Calculated properties

Task: estimate the r²SCAN+rVV10 result for enargite-type Cu3PS4.
Answer: magnetic moment 0.00 μ_B/atom

Q: What does PBEsol give for BN: monolayer hexagonal BN with 3 C added and 2 N removed, structure 34c524?
A: The energy relative to the initial configuration is -4.31 eV.

Q: What does r²SCAN+rVV10 give for Br2OSn [No. 12]?
A: The mass density is 5.08 g/cm^3, the energy relative to competing phases is 84 meV per atom and the cohesive energy is 3.43 eV/atom.

Task: estimate the DFT (r2SCAN) result for the (31-3) surface plane of AcPt2Si2 [No. 12].
Answer: work function 3.66 eV